beta-Si3N4, O–H defect pair (O_N–H_i), N site type: 3 × Si at mean 1.73 Å, spin polarization 1 μB at q = -1 and 0 μB at q = -2, metastable minimum used for q = -2 by DFT-r2SCAN (remark: one charge is never the lowest (negative U); the pair isn't bound at some charges) => total mass-weighted distortion ΔQ (-1/-2) 2.66 amu^½ Å, max. atomic displacement, -1/-2 0.28 angstrom
wurtzite AlN with 16.7% Ga and 16.7% Gd on the cation sublattice, no applied stress, one quasirandom Al32Ga8Gd8N48 supercell, single-domain homogeneous reversal by way of the h-BN-type structure by HSE06 on r2SCAN+rVV10 geometries (remark: 4f levels left out) => calculated band gap (at the transition state) 2.96 eV
monoclinic ZrO2, N–Ta defect pair (N_O–Ta_Zr), charge 0, on the O site with 4 Zr at 2.15 to 2.27 Å, atom: Ta with 1 N at 1.98 Å and 6 O at 1.98 to 2.23 Å, part of the defect by HSE06 ΔSCF on r2SCAN geometries (remark: such values missed their lab check, which had only other elements; the frozen core may make Ta's shifts 10 to 20% too large) => Ta 4f XPS chemical shift vs. Ta on the Zr site (q = +1) -0.87 eV
yttrium-doped wurtzite Al0.67Sc0.33N (16.7% of cation sites), (0001) epitaxial film, biaxial strain of +3%, alloy modelled by one Al24Sc16Y8N48 SQS, spatially uniform P reversal passing through hexagonal BN-like layers by r2SCAN+rVV10 => transition-state cell volume normalized per cation site 24.05 Å3, transition-state c/a ratio 1.288, calculated band gap (at the transition state) 1.37 eV
6-atom Mn cluster on α-cristobalite SiO2(101) with 4.9 F per 100 Å², minimum-energy configuration found, non-reacted with the surface by r2SCAN+rVV10 (remark: this method missed its lab check; rests on an intact structure that is metastable against reacting with the surface; its magnetic state differs between methods) => binding energy per atom relative to isolated adatoms (positive = bound) 1.33 eV, E_(N−1) + E1 − EN (adsorbed clusters and isolated adatom) 1.52 eV, Eb/n relative to isolated gas-phase atoms (positive = bound) 1.48 eV, dissociation energy into adsorbed 4-atom and 2-atom clusters 2.73 eV, dissociation energy into adsorbed 3-atom and 3-atom clusters 2.84 eV
reaction Ru(CH3)Cp(CO)2* → Ru(CH2)Cp(CO)2* + H* on Ru(0001) precovered with 1.9 (Cp) per nm², surface cell area 1.59 nm² by rev-vdW-DF2 => stretched C-H bond length in the TS geometry (bond breaking) 1.49 angstrom, magnitude of the TS imaginary frequency with the slab atoms held fixed 752 cm⁻¹, Q_ads^TS (Bader, net) -1.23 e, zero-point energy correction to the forward activation energy -0.15 eV
amorphous In-Ga-Zn oxide (In:Ga:Zn = 3:1:1), Ga atom (bonded to 4 O; 2.08 Å from the defect) at an O vacancy (charge +2; the missing O was bonded to 1 In, 1 Ga and 1 Zn; nearest metals In at 2.1 Å, Ga at 2.1 Å, Zn at 2.4 Å, In at 3.2 Å and Ga at 3.3 Å) by HSE06 on r2SCAN geometries (remark: such values missed their lab check; a learned potential made the glass) => nuclear quadrupole coupling constant C_Q of ⁷¹Ga 27.8 MHz
Si-O bond breaking by HF(aq) in SiO2 modeled as a SiF3-OSiH3 cluster, 1 M etchant, 4 more waters treated explicitly, associative channel by r2SCAN-D4/SMD//B3LYP-D4 (remark: this method missed its lab check; no saddle was found, so a constrained structure stands in for it) => ΔG at 25 °C from the separated reactants to the first transition state (Si–F bond formation with hydrogen transfer) 21.2 kJ/mol
bixbyite In2O3 [Ia-3], C on O's site next to Zn on In's site, in its lowest form at each charge by DFT-r2SCAN (remark: not checked against measurements) => defect relaxation volume in charge state +3 at EF = E_VBM 12.1 Å3, relaxation volume of the defect with charge +3, electron chemical potential at the CBM 28.3 Å3, lowest (most negative or least positive) strain derivative of the formation energy among defect orientations, (001) biaxial tension, charge state +3, Fermi level at the valence band maximum -184 meV/%, biaxial strain coefficient of the defect formation energy ((001) plane, tensile positive), highest value over all orientations, charge state +3, Fermi energy at the valence-band edge -25 meV/%, dE_f/dε for uniaxial stress ∥ [110] (ε > 0 in tension, q = +3, EF = E_VBM, min. over orientations) -83 meV/%, strain coefficient of the formation energy (tension positive) for uniaxial loading along [110] with free lateral relaxation, most positive over orientations, charge +3, Fermi level at EV 7 meV/%
amorphous Ga-Zn-O with Ga:Zn = 1:1, O atom (bonded to 2 Ga and 1 Zn; 3.46 Å from the defect) at an O vacancy (charge +2; the missing O was bonded to 2 Ga and 1 Zn; nearest metals Ga at 1.7 Å, Ga at 2.0 Å, Zn at 2.3 Å, Ga at 2.6 Å and Ga at 2.7 Å) by DFT-r2SCAN (remark: not checked against measurements; a learned potential made the glass; without the cell's charged background, about 0.2 eV higher per unit of positive charge; with the core hole its sign may differ) => O 1s XPS binding energy shift (initial-state approximation) referenced to the mean of all O sites in the defect-free film 0.20 eV, initial-state O 1s core-level binding energy shift relative to the same atom in the defect-free structure 0.03 eV
4H-SiC (P63mc) with Mn on 2.78% of the Si sites (1.3×10²¹ cm⁻³), periodic array of neutral dopants, site beside 4 C (quasi-cubic), at the undoped r2SCAN lattice, site symmetry 3m, no spin-orbit coupling by TASK on r2SCAN geometries (remark: not checked against measurements; another form is close in energy, and other methods may prefer it) => calculated mean energy of the second-lowest majority-spin in-gap impurity band relative to the VBM 1.48 eV, calculated second-lowest majority-spin in-gap impurity band bottom above the VBM 1.15 eV, calculated upper band edge of the second-lowest majority-spin defect band in the gap, relative to the valence band top 1.64 eV, filling fraction of the second-lowest in-gap impurity band in the majority-spin channel 7 %, localisation on Mn of the next-to-lowest majority-spin impurity band in the gap 44 %, projection of the second-lowest majority-spin in-gap impurity band onto the atoms adjacent to Mn 29 %
uncovered (110) face of molybdenum, band of the C-H stretch of CH3 bonded to N (the lower in wavenumber of 2 such; 2 modes per cell) at the reacting site before the step NMe2* + H* → HNMe2 (earlier: HNMe2 dissociates at a bond to H), cell area 1.1 nm² by rev-vdW-DF2 (remark: such values missed their lab check in r2SCAN+rVV10) => intensity-weighted mean harmonic frequency 2784 cm⁻¹
amorphous In-Zn-O with In:Zn = 1:3, Zn atom (neighbours O at 1.85, 1.90 and 1.94 Å; nearest metal Zn at 2.73 Å; 2.59 Å from the defect) at an O vacancy (charge +2; the missing O was bonded to 1 In and 3 Zn; nearest metals Zn at 2.3 Å, In at 2.3 Å, Zn at 2.6 Å, Zn at 2.7 Å and Zn at 2.7 Å) by HSE06 ΔSCF on r2SCAN geometries (remark: not checked against measurements; a learned potential made the glass; without the cell's charged background, about 0.2 eV higher per unit of positive charge) => Zn 2p core-level shift (CLS) from the mean Zn binding energy in the pristine film 0.53 eV
the reaction CHCCCHCO* → CHCCCH* + CO* on Ir(100) by optB88-vdW//rev-vdW-DF2 (remark: the same calculation in rev-vdW-DF2 missed its lab check) => intrinsic activation energy of the surface step, from the adsorbed reactant 0.39 eV
amorphous 1:2:1 indium-gallium-zinc oxide, O atom (neighbours Ga at 1.84 Å (which has 4 O), Ga at 1.88 Å (5 O), Zn at 2.03 Å (4 O)), quenched structure 5, no defects, broadening of 1 eV, energy axis shifted so the ZnO peak matches experiment by r2SCAN with a full core hole (remark: such values missed their lab check; a learned potential made the glass) => rising-edge energy at 0.25 Mb in the O K-edge absorption spectrum 532.46 eV, intensity-weighted mean energy of the O K-edge absorption (528–548 eV) 538.46 eV, position of the 1st of 2 absorption peaks at the O K edge 536.1 eV, energy of the 2nd of 2 peaks in the O K-edge XANES 545.0 eV
chlorinated α-Al2O3(0001) with 5.1 terminal Cl/nm² and 5.1 bridging OH/nm², reaction O-H* + AlMe2(OiPr) → O-AlMe(OiPr)* + CH4 (first ligand exchange), 1.37 nm² surface cell by r2SCAN+rVV10 (remark: this method missed its lab check on barriers) => activation barrier from the adsorbed state 1.21 eV, transition-state energy relative to the separated reactants -0.18 eV, reverse barrier from the adsorbed products 2.26 eV, overall energy barrier including desorption (largest rise from any state to a later one) 1.21 eV